DFT results

1. AlGa6La [#123]: r²SCAN bulk elastic modulus 71 GPa
2. Ag2OSr4 [#139]: r²SCAN bulk elastic modulus 35 GPa
3. FeInNb2 [#123]: r²SCAN bulk elastic modulus 148 GPa
4. HgMo6S8 [R-3]: r²SCAN bulk elastic modulus 70 GPa
5. Ba2CuZn [#194]: r2SCAN+rVV10 bulk elastic modulus 14 GPa
6. B2GeIr5Sc2 [#127]: r²SCAN bulk elastic modulus 253 GPa
7. Al4CuIrSc2 [#38]: r²SCAN bulk elastic modulus 117 GPa
8. Zr6FeAl2 [P-62m]: r²SCAN bulk elastic modulus 102 GPa